DFT results

## the gas-phase protolysis WO2Cl2 + H2O2 → WO2(OOH)Cl + HCl
ωB97X-D3(BJ) results
reacting W-Cl bond length in reactant 1: 2.25 Å
MBO(W–Cl) for the reacting bond in the first reactant: 1.09
Hirshfeld stockholder charge of the first reactant's tungsten atom: 0.78 e
d(H–O) of the reacting bond in the second reactant: 0.97 Å
MBO(H–O) for the reacting bond in the second reactant: 0.98